Calculated properties

compound & symmetry & system & theory & remark & quadrupole coupling eQVzz/h of ⁸⁷Sr [MHz] & net spin on the atom (in its Voronoi cell) [electrons] \\
\hline
m-HfO2 & - & W-Sr pair (W_Hf–Sr_Hf), charge +1, spin 1/2, about C1 symmetry, nucleus: Sr with 7 O at 2.33 to 2.47 Å, part of the defect, 2.37 Å from the atom with the most spin & PBEsol on HSE06 geometries & this charge is never the stable one & -66.1 & 0.018 \\
ZrHfO4 & Pc, monoclinic & W-Sr pair (W_Hf–Sr_Hf), polar orthorhombic phase, Hf and Zr in alternate (001) planes, charge +1, spin 1/2, about C1 symmetry, nucleus: Sr with 8 O at 2.31 to 3.04 Å, part of the defect, 2.32 Å from the atom with the most spin & DD-PBE0 on HSE06 geometries & this charge is never the stable one & 30.2 & 0.021 \\
tetragonal SrTiO3 & I4/mcm & Au on Ti's site, charge 0, spin 1/2, about C1 symmetry, nucleus: Sr with 12 O at 2.62 to 2.97 Å, 3.38 Å from the atom with the most spin & PBEsol on HSE06 geometries & this charge is never the stable one; some of the distortion may be the host's own & 9.00 & -0.001 \\